First-principles data

crystal, symmetry, system, method, remark, density of states within about 0.4 eV of the Fermi level [states/eV per atom]
fluorite-type nickel disilicide, -, "substitutional Cu impurity at the Si site (CuSi), 1-in-32 replacement", DFT-HSE06, doubtful, 0.217
tetragonal Cr2LaSi2C, P4/mmm, -, DFT-HSE06, "doubtful: a missing or small moment may come from starting with too little spin, or none", 0.356
La2SnGe2, P4/mbm, -, MS-PBEl, -, 0.451
orthorhombic Ni3CoZr2Ge3, Amm2, -, DFT-PBEsol, -, 0.672
Ba2Cu4SnSb3, P-4m2, -, BEEF-vdW, -, 0.342
monoclinic CoRhIrV, P2/m, -, BLYP, -, 0.945
cubic PtNb6Ge, Pm-3, "neutral Ge vacancy (VGe), 32-atom supercell", rMS-RPBEl, -, 1.083
tetragonal Ir2Ca2GeSi, P4mm, "neutral Si vacancy (VSi), 24-atom supercell", DFT-r2SCAN, -, 0.468
trigonal Sn4S5Te3, P3m1, -, rVV10, -, 0.380
tetragonal Fe2La2GeSi, P4mm, "neutral Ge vacancy (VGe), 24-atom supercell", SCAN, -, 0.896
In3Sn, I4/mmm, "Ga substituting for Sn, 1 in 8", DFT-PBEsol, doubtful, 0.410
hexagonal Ga2Pt3Sr, P6/mmm, "neutral Sr antisite on the Ga site (SrGa), 36-atom supercell", DFT-HSE06, -, 0.238